First-principles data

Compound, Space group, Case, Functional, Result
ZnBeSe2, Pna21, -, r2SCAN+rVV10, density 4.91 g/cm³; energy above competing phases 11 meV/atom; cohesive energy 3.61 eV/atom
orthorhombic Sn₂SrO₃, Pcca, -, r2SCAN+rVV10, density 4.60 g/cm³; energy above competing phases 139 meV/atom; cohesive energy 4.90 eV/atom
ZnInGaO4, C2/m, "neutral O vacancy, O-rich", r2SCAN meta-GGA, formation energy 4.27 eV
orthorhombic RuMnLu, Imma, -, r2SCAN meta-GGA, volume 17.2 Å³/atom